First-principles data

Q: What does DFT-r2SCAN give for PtBaGe3 (space group I4mm)?
A: The ⟨ε_2^inter⟩ (λ = 800–2500 nm) is 29.1, the mean absorption cross section per unit volume of a small sphere in water at wavelengths from 700 to 1350 nm is 6.0 μm² per μm³ and the mean absorption cross section per unit volume of a small sphere in water at wavelengths from 400 to 700 nm is 14.0 μm² per μm³.